Relaxed structures from a DFT study of Mn on Ga's site in Ga7AlAs8 (F-43m)

They can include metastable forms and reference structures, such as a clean host or a free molecule. Learned potentials proposed many of the starting structures, and made any amorphous part.

A periodic cell (Al4As32Ga27Mn, charge +2, atomic moments summing to 3.7 μB), relaxed in r2SCAN with forces of up to 0.14 eV/Å left:
64
Lattice="0 11.3396 0 -11.3396 0 0 0 0 11.3396" pbc="T T T"
Al -5.669 0.002 0.004
Al -11.311 5.668 0.004
Ga -2.824 8.508 0.001
As -7.089 1.425 1.408
As -1.427 1.407 1.423
As -9.938 4.231 1.429
As -4.26 4.25 1.409
As -7.086 7.09 1.406
As -1.409 7.083 1.409
As -9.922 9.914 1.411
As -4.256 9.914 1.409
Ga -8.496 0.013 2.812
Ga -5.665 2.841 2.837
Ga -8.496 5.675 2.812
Ga -2.828 5.681 2.811
Ga -11.335 8.51 2.837
Ga -5.656 8.509 2.823
Ga -2.838 11.333 2.835
Mn -0.007 2.814 2.853
As -4.258 1.413 4.247
As -7.09 4.255 4.239
As -9.918 7.085 4.24
As -1.42 9.918 4.246
As -9.935 1.394 4.276
As -1.428 4.239 4.265
As -4.256 7.078 4.258
As -7.091 9.919 4.252
Ga -5.659 0.007 5.667
Ga -2.841 2.84 5.685
Ga -8.494 2.856 5.665
Ga -11.314 5.683 5.671
Al -5.671 5.667 5.67
Ga -8.498 8.508 5.67
Ga -2.827 8.513 5.661
Al -0.002 11.323 5.69
As -7.087 1.41 7.083
As -1.423 1.414 7.085
As -9.92 4.253 7.091
As -4.259 4.255 7.089
As -7.084 7.088 7.078
As -1.425 7.089 7.083
As -9.918 9.912 7.09
As -4.255 9.916 7.082
Ga -8.495 0.002 8.502
Ga -2.83 0.009 8.5
Ga -11.335 2.841 8.503
Ga -5.658 2.848 8.506
Ga -8.49 5.691 8.504
Ga -2.825 5.674 8.502
Ga -11.318 8.507 8.507
Ga -5.666 8.512 8.5
As -9.917 1.422 9.915
As -4.258 1.404 9.92
As -7.083 4.258 9.91
As -1.411 4.256 9.918
As -9.924 7.083 9.919
As -4.25 7.089 9.913
As -7.084 9.925 9.916
As -1.426 9.919 9.914
Ga -11.316 0.002 11.327
Ga -8.492 2.864 11.335
Ga -2.832 2.854 11.323
Ga -5.659 5.686 11.33
Ga -8.492 8.512 11.324

A periodic cell (Al4As32Ga27Mn, atomic moments summing to 3.7 μB), relaxed in r2SCAN:
64
Lattice="0 11.3396 0 -11.3396 0 0 0 0 11.3396" pbc="T T T"
Ga -11.317 0.005 0.004
Al -5.67 0 0.001
Ga -8.498 2.86 0.003
Al -11.317 5.662 0.013
As -7.082 1.419 1.409
As -1.441 1.401 1.411
As -9.928 4.241 1.421
As -4.256 4.264 1.415
As -7.08 7.096 1.405
As -1.413 7.088 1.409
As -9.91 9.919 1.419
As -4.257 9.916 1.408
Ga -5.667 2.835 2.83
Ga -8.498 5.673 2.807
Ga -2.848 5.702 2.841
Ga -5.663 8.503 2.83
Ga -0.002 8.508 2.83
Ga -8.474 11.332 2.843
Ga -2.845 11.328 2.834
Mn -0.01 2.812 2.863
As -9.909 1.37 4.246
As -7.085 4.258 4.242
As -1.457 4.264 4.233
As -9.917 7.087 4.241
As -4.252 1.42 4.254
As -4.268 7.096 4.261
As -7.069 9.911 4.254
As -1.412 9.925 4.253
Ga -8.497 2.832 5.65
Ga -5.661 0 5.669
Ga -2.841 2.856 5.672
Ga -11.336 5.673 5.655
Al -5.675 5.67 5.672
Ga -8.498 8.506 5.667
Ga -2.833 8.512 5.662
Al -11.318 11.328 5.673
As -7.081 1.414 7.085
As -1.408 1.422 7.069
As -9.924 4.246 7.07
As -4.261 4.26 7.093
As -7.087 7.089 7.086
As -1.421 7.091 7.083
As -9.915 9.912 7.095
As -4.243 9.927 7.09
Ga -8.5 0.002 8.504
Ga -2.822 0.018 8.497
Ga -5.664 2.845 8.506
Ga -0.001 2.835 8.498
Ga -8.505 5.675 8.497
Ga -2.829 5.671 8.504
Ga -11.319 8.502 8.508
Ga -5.663 8.51 8.499
As -9.915 1.426 9.92
As -4.254 1.411 9.922
As -7.084 4.257 9.911
As -1.407 4.26 9.92
As -9.925 7.08 9.922
As -4.249 7.09 9.918
As -7.082 9.924 9.916
As -1.418 9.926 9.916
Ga -2.833 2.855 11.335
Ga -5.669 5.677 11.331
Ga -8.499 8.505 11.327
Ga -2.827 8.509 11.338

A periodic cell (Al4As32Ga27Mn, charge -2, atomic moments summing to 2.2 μB), relaxed in r2SCAN with forces of up to 0.16 eV/Å left:
64
Lattice="0 11.3396 0 -11.3396 0 0 0 0 11.3396" pbc="T T T"
Ga -0.005 0.032 0.037
Ga -2.798 2.818 0.035
Ga -8.498 2.859 0.006
Al -11.311 5.662 0.003
Ga -2.828 8.508 0
Al -5.67 11.338 0.007
As -7.086 1.413 1.419
As -9.905 4.267 1.389
As -4.246 4.262 1.404
As -7.081 7.094 1.413
As -1.414 7.079 1.41
As -9.911 9.929 1.415
As -4.252 9.92 1.413
As -1.371 1.462 1.491
Ga -2.828 0.013 2.818
Ga -5.666 2.837 2.83
Mn -11.324 2.884 2.831
Ga -8.507 5.657 2.812
Ga -2.849 5.677 2.85
Ga -5.668 8.505 2.829
Ga 0.001 8.504 2.829
Ga -8.507 -0.001 2.867
As -9.959 1.407 4.205
As -1.453 4.227 4.204
As -9.921 7.077 4.239
As -1.413 9.929 4.246
As -4.252 1.419 4.253
As -7.095 4.243 4.253
As -4.27 7.096 4.26
As -7.07 9.916 4.251
Al -11.318 0.011 5.648
Ga -8.525 2.776 5.64
Ga -0.025 5.625 5.627
Ga -2.843 2.864 5.659
Al -5.681 5.658 5.67
Ga -8.511 8.498 5.663
Ga -2.827 8.504 5.665
Ga -5.664 11.334 5.676
As -7.071 1.418 7.095
As -1.412 1.427 7.064
As -9.918 4.241 7.059
As -4.264 4.256 7.099
As -7.088 7.084 7.082
As -1.402 7.083 7.072
As -9.92 9.929 7.079
As -4.234 9.927 7.09
Ga -8.508 0.002 8.51
Ga -2.819 0.014 8.505
Ga -5.66 2.834 8.517
Ga 0.001 2.837 8.498
Ga -8.516 5.661 8.496
Ga -2.83 5.668 8.502
Ga -11.329 8.51 8.497
Ga -5.666 8.504 8.501
As -9.913 1.433 9.925
As -4.24 1.419 9.938
As -7.078 4.255 9.908
As -1.411 4.257 9.927
As -9.93 7.09 9.912
As -4.243 7.09 9.919
As -7.082 9.924 9.922
As -1.402 9.937 9.921
Ga -5.675 5.669 11.338
Ga -8.509 8.501 11.337

A periodic cell (Al4As32Ga27Mn, charge -2, atomic moments summing to 3.8 μB), relaxed in r2SCAN:
64
Lattice="0 11.3396 0 -11.3396 0 0 0 0 11.3396" pbc="T T T"
Al -11.316 5.664 0.003
Ga -5.666 5.668 0.001
Ga -8.509 8.504 0
Ga -2.831 8.5 0
Al -5.679 11.335 0.003
As -7.086 1.419 1.413
As -1.425 1.408 1.398
As -9.892 4.276 1.392
As -4.24 4.258 1.409
As -7.072 7.101 1.408
As -1.411 7.081 1.412
As -9.916 9.932 1.411
As -4.262 9.913 1.406
Ga -2.835 0 2.803
Mn -11.32 2.842 2.824
Ga -5.666 2.836 2.832
Ga -8.497 5.675 2.81
Ga -11.338 8.506 2.833
Ga -5.665 8.502 2.832
Ga -2.837 5.673 2.857
Ga -8.502 11.338 2.855
As -4.24 1.422 4.245
As -7.087 4.255 4.248
As -9.917 7.086 4.246
As -1.412 9.934 4.246
As -9.901 1.394 4.273
As -1.426 4.271 4.259
As -4.265 7.091 4.261
As -7.071 9.917 4.25
Al -11.318 0 5.667
Ga -5.663 0.002 5.667
Ga -8.503 2.813 5.669
Ga -2.835 2.863 5.667
Al -5.679 5.664 5.672
Ga -0.023 5.67 5.67
Ga -8.506 8.501 5.667
Ga -2.833 8.509 5.663
As -7.073 1.419 7.09
As -1.412 1.421 7.073
As -9.915 4.258 7.076
As -4.26 4.261 7.095
As -7.085 7.088 7.084
As -1.417 7.101 7.089
As -9.92 9.918 7.091
As -4.246 9.927 7.08
Ga -8.506 0.001 8.507
Ga -2.834 0.005 8.498
Ga -11.338 2.836 8.502
Ga -5.665 2.835 8.505
Ga -8.509 5.668 8.505
Ga -2.831 5.669 8.508
Ga -11.333 8.503 8.504
Ga -5.669 8.505 8.502
As -9.917 1.423 9.922
As -4.264 1.408 9.917
As -7.071 4.259 9.908
As -1.411 4.255 9.926
As -9.925 7.09 9.918
As -4.247 7.092 9.917
As -7.084 9.922 9.919
As -1.418 9.918 9.906
Ga -2.836 2.81 11.336
Ga -8.497 2.858 11.334
Ga -0.023 11.337 11.337

A periodic cell (Al4As32Ga27Mn, charge -3, atomic moments summing to 1.4 μB), relaxed in r2SCAN:
64
Lattice="0 11.3396 0 -11.3396 0 0 0 0 11.3396" pbc="T T T"
Ga -0.06 0.045 0.032
Ga -2.841 2.794 0.003
Ga -8.516 2.86 0.012
Al -11.316 5.651 0.012
Ga -5.672 5.664 0.004
Ga -8.531 8.518 0.013
Al -5.685 11.336 0.003
As -7.096 1.413 1.416
As -9.931 4.25 1.422
As -4.245 4.251 1.401
As -7.08 7.106 1.403
As -1.416 7.075 1.413
As -4.258 9.906 1.392
As -9.931 9.963 1.419
As -1.407 1.5 1.466
Ga -2.829 0.021 2.772
Mn -11.293 2.795 2.787
Ga -5.671 2.834 2.832
Ga -8.508 5.661 2.792
Ga -5.661 8.499 2.829
Ga -0.002 8.509 2.829
Ga -8.554 0.046 2.896
Ga -2.795 5.602 2.867
As -1.313 4.133 4.15
As -4.237 1.418 4.24
As -7.088 4.257 4.249
As -9.912 7.087 4.237
As -4.237 7.074 4.232
As -7.079 9.926 4.23
As -1.417 9.946 4.237
As -9.976 1.483 4.27
Ga -2.801 2.87 5.622
Ga -0.028 5.615 5.606
Al -11.315 0.013 5.653
Ga -5.667 0.002 5.656
Ga -8.508 2.796 5.669
Al -5.664 5.663 5.655
Ga -8.501 8.502 5.656
Ga -2.827 8.501 5.65
As -7.065 1.42 7.092
As -1.415 1.417 7.066
As -9.919 4.253 7.063
As -4.244 4.258 7.077
As -7.082 7.078 7.077
As -1.392 7.082 7.053
As -9.92 9.919 7.08
As -4.241 9.925 7.066
Ga -8.512 0.006 8.507
Ga -2.832 0.001 8.496
Ga -5.661 2.842 8.502
Ga -0.003 2.837 8.497
Ga -8.523 5.663 8.498
Ga -2.818 5.671 8.492
Ga -11.331 8.495 8.494
Ga -5.667 8.503 8.496
As -9.926 1.424 9.926
As -4.266 1.408 9.911
As -7.086 4.261 9.911
As -1.419 4.253 9.924
As -9.927 7.087 9.923
As -4.246 7.082 9.911
As -7.091 9.92 9.918
As -1.403 9.923 9.904
Ga -2.822 8.495 11.329

A periodic cell (Al4As32Ga27Mn, charge -3, atomic moments summing to 4.4 μB), relaxed in r2SCAN:
64
Lattice="0 11.3396 0 -11.3396 0 0 0 0 11.3396" pbc="T T T"
Ga -2.84 2.806 0.001
Al -11.316 5.667 0
Ga -5.665 5.667 0.001
Ga -8.513 8.502 0.004
Ga -2.832 8.495 0.001
Al -5.681 11.334 0.004
Ga -0.023 11.338 -0.001
As -7.087 1.419 1.41
As -1.425 1.41 1.399
As -9.891 4.28 1.39
As -4.236 4.262 1.406
As -7.066 7.105 1.401
As -1.408 7.082 1.413
As -9.911 9.938 1.405
As -4.259 9.914 1.405
Mn -11.319 2.845 2.822
Ga -5.668 2.834 2.834
Ga -8.494 5.678 2.809
Ga -11.338 8.506 2.834
Ga -5.668 8.501 2.833
Ga -2.836 11.337 2.811
Ga -2.84 5.667 2.86
Ga -8.507 11.335 2.858
As -4.238 1.425 4.242
As -7.087 4.256 4.247
As -9.913 7.09 4.239
As -7.071 9.919 4.246
As -1.412 9.931 4.249
As -9.904 1.394 4.274
As -1.425 4.269 4.258
As -4.264 7.09 4.259
Ga -5.666 -0.001 5.668
Ga -8.506 2.809 5.674
Ga -2.836 2.856 5.67
Al -5.682 5.662 5.672
Ga -0.024 5.669 5.669
Ga -8.507 8.496 5.668
Ga -2.839 8.505 5.671
Al -11.322 11.338 5.668
As -7.07 1.421 7.09
As -1.41 1.418 7.076
As -9.912 4.262 7.07
As -4.259 4.263 7.093
As -7.083 7.088 7.082
As -1.414 7.102 7.087
As -9.919 9.918 7.089
As -4.246 9.93 7.079
Ga -8.507 0 8.511
Ga -11.338 2.834 8.503
Ga -5.668 2.836 8.506
Ga -8.513 5.663 8.506
Ga -2.832 5.667 8.513
Ga -11.336 8.502 8.506
Ga -5.673 8.502 8.506
Ga -2.839 11.337 8.503
As -9.912 1.428 9.919
As -4.265 1.408 9.916
As -7.066 4.266 9.903
As -1.409 4.255 9.926
As -9.922 7.094 9.914
As -4.242 7.097 9.911
As -7.083 9.926 9.919
As -1.414 9.921 9.906
Ga -8.495 2.859 11.331

A periodic cell (Al4As32Ga27Mn, charge -1, atomic moments summing to 4.4 μB), relaxed in r2SCAN:
64
Lattice="0 11.3396 0 -11.3396 0 0 0 0 11.3396" pbc="T T T"
Al -11.317 5.658 0.01
Ga -5.667 5.67 -0.001
Al -5.674 11.337 0
As -7.085 1.419 1.41
As -1.432 1.402 1.384
As -9.911 4.258 1.41
As -4.244 4.255 1.414
As -7.078 7.097 1.413
As -1.415 7.084 1.412
As -9.918 9.928 1.413
As -4.262 9.909 1.405
Ga -8.496 0.003 2.849
Ga -2.835 -0.001 2.794
Ga -5.667 2.837 2.831
Ga -8.503 5.67 2.806
Ga -11.336 8.506 2.83
Ga -5.664 8.504 2.831
Mn -0.005 2.814 2.854
Ga -2.837 5.68 2.853
As -4.238 1.421 4.246
As -7.087 4.257 4.248
As -1.412 9.935 4.243
As -9.889 1.387 4.281
As -1.431 4.284 4.266
As -9.916 7.087 4.251
As -4.264 7.094 4.259
As -7.073 9.916 4.251
Ga -5.66 0.006 5.661
Ga -8.496 2.818 5.666
Ga -2.835 2.873 5.669
Al -5.674 5.667 5.669
Ga -0.016 5.677 5.669
Ga -8.498 8.506 5.668
Ga -2.828 8.513 5.657
Al -11.313 11.337 5.67
As -7.073 1.416 7.091
As -1.412 1.424 7.072
As -9.918 4.255 7.08
As -4.262 4.263 7.099
As -7.082 7.086 7.086
As -1.416 7.102 7.091
As -9.918 9.913 7.094
As -4.246 9.927 7.081
Ga -8.499 0 8.501
Ga -2.828 0.011 8.494
Ga -11.337 2.838 8.501
Ga -5.665 2.837 8.504
Ga -8.505 5.674 8.503
Ga -2.828 5.673 8.504
Ga -11.33 8.503 8.505
Ga -5.666 8.51 8.498
As -9.916 1.418 9.921
As -4.265 1.409 9.913
As -7.077 4.255 9.912
As -1.415 4.255 9.924
As -9.928 7.084 9.923
As -4.254 7.087 9.919
As -7.084 9.921 9.92
As -1.417 9.917 9.906
Ga -2.838 2.814 11.328
Ga -8.502 2.862 11.338
Ga -8.506 8.505 11.333
Ga -2.829 8.503 11.333
Ga -0.016 11.338 11.33

A periodic cell (Al4As32Ga27Mn, charge +1, atomic moments summing to 3.1 μB), relaxed in r2SCAN with forces of up to 0.14 eV/Å left:
64
Lattice="0 11.3396 0 -11.3396 0 0 0 0 11.3396" pbc="T T T"
Al -11.317 5.664 0.003
Al -5.67 11.338 0.002
As -7.083 1.427 1.41
As -1.425 1.41 1.428
As -9.938 4.231 1.435
As -4.258 4.255 1.412
As -7.082 7.093 1.407
As -1.406 7.088 1.409
As -9.918 9.915 1.414
As -4.253 9.918 1.41
Ga -8.496 0.008 2.809
Ga -5.666 2.833 2.835
Ga -8.498 5.674 2.812
Ga -2.834 5.683 2.809
Ga -5.664 8.504 2.817
Ga -0.003 8.509 2.835
Ga -2.844 11.329 2.835
Mn -0.009 2.815 2.853
As -7.084 4.258 4.241
As -9.915 7.09 4.242
As -1.418 9.921 4.25
As -9.937 1.399 4.272
As -4.253 1.416 4.252
As -1.424 4.238 4.26
As -4.254 7.084 4.26
As -7.085 9.923 4.254
Ga -5.665 0.002 5.665
Ga -2.845 2.833 5.681
Ga -8.495 2.859 5.663
Ga -11.313 5.68 5.668
Al -5.671 5.666 5.668
Ga -8.499 8.507 5.668
Ga -2.832 8.51 5.661
Al -0.009 11.321 5.687
As -7.084 1.413 7.085
As -1.419 1.417 7.087
As -9.918 4.254 7.094
As -4.253 4.258 7.089
As -7.08 7.09 7.08
As -1.422 7.091 7.084
As -9.915 9.917 7.089
As -4.251 9.922 7.085
Ga -8.5 0 8.5
Ga -2.832 0.007 8.499
Ga -0.004 2.832 8.499
Ga -5.663 2.852 8.504
Ga -8.493 5.687 8.502
Ga -2.829 5.671 8.501
Ga -11.315 8.503 8.505
Ga -5.665 8.51 8.498
As -9.915 1.426 9.918
As -4.256 1.406 9.922
As -7.082 4.261 9.914
As -1.407 4.258 9.919
As -9.92 7.084 9.924
As -4.247 7.091 9.916
As -7.081 9.927 9.916
As -1.422 9.922 9.917
Ga -11.314 0.001 11.328
Ga -8.497 2.856 11.333
Ga -2.835 2.857 11.323
Ga -5.667 5.682 11.326
Ga -8.493 8.507 11.321
Ga -2.829 8.507 11.337

A periodic cell (Al8As64Ga55Mn, atomic moments summing to 3.8 μB), relaxed in r2SCAN:
128
Lattice="-11.3396 0 11.3396 0 11.3396 11.3396 -11.3396 11.3396 0" pbc="T T T"
Ga -8.507 8.497 0.026
As -1.417 1.466 1.422
As -4.264 4.268 1.419
As -7.081 7.082 1.426
As -9.919 9.922 1.423
Ga -5.67 2.836 2.835
Ga -8.499 5.66 2.841
Ga -11.315 8.496 2.833
Ga -8.506 11.308 2.832
As -4.245 1.418 4.249
As -9.914 12.759 4.242
As -7.079 4.25 4.263
As -1.413 4.266 4.265
As -9.913 7.082 4.257
As -4.249 7.088 4.251
As -12.741 9.923 4.251
As -7.077 9.924 4.26
Ga -8.506 2.835 5.672
Ga -11.338 5.676 5.666
Al -5.666 5.676 5.671
Ga -0.001 5.678 5.677
Ga -14.169 8.506 5.662
Ga -8.501 8.508 5.672
Ga -5.665 11.332 5.673
Al -11.334 11.352 5.661
Ga -14.167 14.175 5.673
As -7.089 1.415 7.094
As -4.259 4.247 7.082
As -9.922 4.267 7.076
As -12.757 7.09 7.086
As -7.088 7.085 7.088
As -1.424 7.085 7.089
As -15.59 9.921 7.09
As -9.926 9.931 7.079
As -4.254 9.922 7.084
As -12.752 12.757 7.087
As -7.081 12.757 7.086
As -9.919 15.596 7.085
Ga -11.334 2.848 8.5
Ga -8.504 5.67 8.507
Ga -17.017 8.506 8.511
Ga -11.333 8.508 8.5
Ga -5.671 8.506 8.502
Ga -0.02 8.497 8.513
Ga -14.17 11.343 8.504
Ga -8.501 11.337 8.501
Ga -2.828 11.31 8.513
Ga -17.006 14.172 8.511
Ga -11.337 14.178 8.504
Ga -14.175 16.997 8.501
Ga -8.505 17.012 8.508
As -9.913 1.469 9.918
As -12.755 4.263 9.924
As -7.073 4.266 9.926
As -15.591 7.092 9.922
As -9.92 7.091 9.922
As -4.251 7.084 9.912
As -18.428 9.924 9.941
As -12.753 9.923 9.922
As -7.08 9.929 9.925
As -1.42 9.917 9.921
As -15.585 12.758 9.924
As -9.919 12.758 9.919
As -4.242 12.757 9.921
As -12.75 15.595 9.925
As -7.083 15.593 9.921
As -9.921 18.432 9.925
Mn -11.337 0.014 11.336
Ga -14.18 2.848 11.345
Ga -8.497 2.846 11.34
Ga -17.012 5.677 11.338
Al -11.338 5.675 11.339
Ga -5.661 5.677 11.34
Ga -14.174 8.509 11.344
Ga -8.5 8.509 11.336
Ga -2.829 8.496 11.32
Ga -11.337 11.343 11.339
Al -17.011 11.351 11.343
Al -5.667 11.353 11.337
Ga -14.169 14.178 11.339
Ga -8.504 14.178 11.341
Al -11.337 17.015 11.34
As -4.249 9.928 12.74
As -9.921 4.263 12.758
As -12.753 7.09 12.758
As -7.083 7.091 12.757
As -15.594 9.931 12.753
As -9.922 9.923 12.758
As -18.433 12.755 12.763
As -12.755 12.757 12.76
As -7.089 12.76 12.759
As -15.592 15.593 12.757
As -9.923 15.596 12.755
As -12.753 18.43 12.757
Ga -11.341 2.846 14.181
Ga -14.17 5.672 14.176
Ga -8.503 5.671 14.176
Ga -17.004 8.509 14.177
Ga -11.341 8.508 14.18
Ga -5.659 8.508 14.168
Ga -14.172 11.336 14.179
Ga -8.504 11.342 14.176
Ga -17.011 14.169 14.174
Ga -11.336 14.179 14.176
Ga -14.169 17.01 14.172
Ga -14.154 22.667 14.157
As -9.921 7.091 15.597
As -12.75 9.93 15.602
As -7.087 9.921 15.592
As -15.591 12.756 15.595
As -9.919 12.761 15.592
As -18.423 15.595 15.593
As -12.757 15.593 15.596
As -15.59 18.428 15.59
Ga -14.173 8.507 17.01
Ga -8.509 8.508 17.02
Al -11.34 11.353 17.015
Ga -19.842 14.171 17.005
Ga -14.172 14.169 17.017
Al -17.01 17.014 17.007
Ga -17.007 22.666 17.01
As -9.938 9.926 18.433
As -12.759 12.756 18.439
As -15.595 15.598 18.421
As -18.426 18.429 18.427
Ga -17 14.171 19.845
Ga -14.175 17.008 19.843
Ga -19.86 22.665 19.865

A periodic cell (Al8As64Ga55Mn, charge -1, atomic moments summing to 4.4 μB), relaxed in r2SCAN:
128
Lattice="-11.3396 0 11.3396 0 11.3396 11.3396 -11.3396 11.3396 0" pbc="T T T"
Mn -0.001 0.002 0
Ga -2.831 2.832 0.025
Ga -5.67 5.671 0.003
Ga -8.509 8.511 0.022
As -1.434 1.434 1.434
As -4.26 4.261 1.415
As -7.081 7.083 1.413
As -9.906 9.906 1.435
Ga -2.832 0.025 2.831
Ga -5.668 2.839 2.839
Ga -0.025 2.832 2.831
Ga -8.502 5.675 2.837
Ga -2.838 5.669 2.838
Ga -11.318 8.51 2.83
Ga -5.672 8.503 2.837
Ga -8.509 11.318 2.829
As -12.755 9.927 4.246
As -9.926 12.756 4.245
As -4.26 1.414 4.259
As -7.087 4.256 4.253
As -1.415 4.261 4.26
As -9.927 7.083 4.258
As -4.254 7.088 4.254
As -7.081 9.926 4.258
Ga -5.67 0.004 5.67
Ga -8.501 2.839 5.672
Ga -2.839 2.839 5.667
Ga -11.337 5.671 5.668
Al -5.67 5.671 5.669
Ga -0.003 5.671 5.67
Ga -14.168 8.511 5.662
Ga -8.503 8.503 5.667
Ga -2.837 8.503 5.672
Al -11.339 11.341 5.661
Ga -5.669 11.337 5.669
Ga -8.51 14.169 5.662
As -7.08 1.414 7.08
As -9.925 4.261 7.08
As -4.253 4.256 7.086
As -12.757 7.088 7.087
As -7.085 7.087 7.084
As -1.413 7.082 7.081
As -15.591 9.923 7.087
As -9.923 9.925 7.081
As -4.259 9.926 7.081
As -12.756 12.758 7.08
As -7.087 12.758 7.087
As -9.921 15.592 7.087
Ga -8.509 0.025 8.509
Ga -11.315 2.832 8.508
Ga -5.671 2.839 8.501
Ga -14.168 5.663 8.51
Ga -8.501 5.669 8.501
Ga -2.837 5.674 8.502
Ga -17.016 8.51 8.509
Ga -11.334 8.504 8.502
Ga -5.667 8.502 8.502
Ga -0.023 8.511 8.509
Ga -14.175 11.346 8.503
Ga -8.503 11.336 8.503
Ga -2.83 11.317 8.508
Ga -11.344 14.177 8.503
Ga -5.662 14.169 8.51
Ga -8.51 17.017 8.51
As -9.906 1.435 9.906
As -12.754 4.245 9.925
As -7.08 4.261 9.925
As -15.592 7.088 9.921
As -9.924 7.082 9.924
As -4.259 7.083 9.927
As -18.434 9.926 9.923
As -12.758 9.922 9.921
As -7.082 9.924 9.922
As -1.435 9.906 9.905
As -15.598 12.758 9.923
As -9.921 12.759 9.921
As -4.245 12.755 9.926
As -12.756 15.599 9.921
As -7.087 15.592 9.921
As -9.924 18.435 9.924
Ga -8.508 2.832 11.315
Al -11.34 5.661 11.34
Ga -5.669 5.671 11.337
Ga -14.176 8.504 11.344
Ga -8.503 8.504 11.334
Ga -2.831 8.51 11.317
Al -17.017 11.339 11.338
Ga -11.339 11.341 11.339
Al -5.662 11.341 11.339
Ga -14.174 14.177 11.334
Ga -8.503 14.177 11.343
Al -11.338 17.018 11.338
As -9.924 4.245 12.754
As -12.756 7.083 12.755
As -7.087 7.088 12.757
As -15.596 9.924 12.756
As -9.921 9.922 12.758
As -4.246 9.927 12.755
As -18.432 12.755 12.752
As -12.757 12.758 12.757
As -7.081 12.758 12.756
As -15.591 15.592 12.757
As -9.922 15.599 12.756
As -12.754 18.432 12.753
Ga -8.51 5.663 14.168
Ga -11.344 8.504 14.176
Ga -5.662 8.511 14.168
Ga -14.175 11.335 14.175
Ga -8.503 11.346 14.175
Ga -17.016 14.169 14.168
Ga -11.333 14.177 14.174
Ga -14.169 17.017 14.169
As -9.921 7.088 15.592
As -12.756 9.924 15.597
As -7.087 9.923 15.591
As -15.591 12.759 15.591
As -9.923 12.757 15.598
As -18.427 15.593 15.592
As -12.757 15.592 15.591
As -15.593 18.426 15.593
Ga -8.509 8.511 17.016
Al -11.338 11.339 17.017
Ga -14.168 14.169 17.017
Al -17.009 17.008 17.009
As -9.923 9.926 18.434
As -12.752 12.755 18.433
As -15.592 15.593 18.427
As -18.425 18.425 18.425

A periodic cell (Al4As32Ga27Mn, net moment 4 μB), relaxed in HSE06:
64
Lattice="0 11.3396 0 -11.3396 0 0 0 0 11.3396" pbc="T T T"
Ga -2.859 2.863 0.007
Al -0.011 5.663 0
Ga -8.477 8.481 0.007
Al -5.677 11.329 0
Mn -0.017 11.323 0.029
As -7.094 1.416 1.403
As -1.476 1.447 1.416
As -9.923 4.246 1.403
As -4.27 4.27 1.424
As -7.07 7.07 1.424
As -1.415 7.088 1.417
As -9.893 9.864 1.416
As -4.252 9.925 1.417
Ga -8.506 0 2.823
Ga -2.845 0.023 2.836
Ga -5.675 2.833 2.83
Ga 0 2.834 2.823
Ga -8.507 5.664 2.83
Ga -2.835 5.68 2.835
Ga -11.317 8.495 2.836
Ga -5.66 8.504 2.835
As -9.938 1.401 4.246
As -7.089 4.251 4.248
As -1.423 4.253 4.249
As -7.087 9.917 4.249
As -1.413 9.927 4.232
As -4.266 1.419 4.259
As -9.921 7.074 4.259
As -4.257 7.083 4.265
Ga -5.673 0.012 5.67
Ga -8.509 2.831 5.657
Ga -2.832 2.832 5.67
Ga -11.327 5.667 5.67
Al -5.675 5.665 5.675
Ga -8.508 8.508 5.67
Ga -2.823 8.517 5.658
Al -0.011 11.329 5.671
As -7.088 1.418 7.075
As -1.407 1.424 7.087
As -9.922 4.252 7.076
As -4.25 4.253 7.084
As -7.087 7.09 7.084
As -1.42 7.086 7.082
As -9.916 9.933 7.087
As -4.253 9.92 7.081
Ga -8.504 0.03 8.509
Ga -2.837 0.026 8.506
Ga -11.31 2.835 8.509
Ga -5.671 2.837 8.498
Ga -8.503 5.669 8.498
Ga -2.829 5.668 8.507
Ga -11.313 8.503 8.506
Ga -5.671 8.511 8.507
As -9.924 1.415 9.914
As -4.268 1.419 9.929
As -1.416 4.245 9.916
As -7.084 4.256 9.913
As -9.921 7.072 9.929
As -4.265 7.075 9.915
As -7.094 9.924 9.916
As -1.46 9.879 9.893
Ga -8.506 2.834 11.308
Ga -5.675 5.665 11.334
Ga -2.851 8.489 11.338

A periodic cell (Al4As32Ga27Mn, charge -1, net moment 5 μB), relaxed in HSE06:
64
Lattice="0 11.3396 0 -11.3396 0 0 0 0 11.3396" pbc="T T T"
Ga -2.842 2.84 0.018
Al -0.006 5.663 0.001
Ga -8.501 8.497 0.018
Al -5.678 11.334 0.002
Mn -0.02 11.32 0.016
As -7.096 1.417 1.413
As -1.447 1.458 1.442
As -9.925 4.244 1.411
As -4.264 4.265 1.417
As -7.072 7.077 1.417
As -1.411 7.099 1.409
As -9.881 9.894 1.442
As -4.24 9.928 1.406
Ga -2.835 0.032 2.83
Ga -5.674 2.831 2.828
Ga -0.023 2.84 2.838
Ga -8.511 5.668 2.825
Ga -2.83 5.682 2.825
Ga -11.305 8.504 2.83
Ga -5.656 8.51 2.825
Ga -8.5 11.318 2.839
As -9.933 1.408 4.248
As -7.092 4.252 4.247
As -1.411 9.927 4.235
As -4.266 1.415 4.26
As -1.422 4.267 4.259
As -9.923 7.074 4.263
As -4.258 7.08 4.255
As -7.072 9.918 4.258
Ga -5.675 0.003 5.671
Ga -8.512 2.827 5.661
Ga -2.832 2.829 5.667
Ga -11.337 5.665 5.671
Al -5.676 5.662 5.672
Ga -8.51 8.51 5.668
Ga -2.83 8.511 5.653
Al -0.006 11.334 5.672
As -7.084 1.418 7.081
As -1.416 1.417 7.091
As -9.921 4.256 7.08
As -4.249 4.251 7.086
As -7.091 7.087 7.083
As -1.422 7.076 7.068
As -9.926 9.923 7.092
As -4.264 9.919 7.07
Ga -8.511 0.027 8.506
Ga -11.31 2.829 8.506
Ga -5.665 2.828 8.508
Ga -8.512 5.674 8.508
Ga -2.831 5.668 8.507
Ga -5.675 8.508 8.504
Ga -0.024 8.497 8.496
Ga -2.842 11.318 8.496
As -9.911 1.428 9.907
As -4.252 1.407 9.928
As -1.416 4.244 9.919
As -7.084 4.255 9.918
As -9.933 7.088 9.928
As -4.267 7.076 9.92
As -7.096 9.923 9.92
As -1.447 9.894 9.877
Ga -8.51 2.83 11.307
Ga -5.675 5.665 11.333
Ga -2.834 8.504 11.303
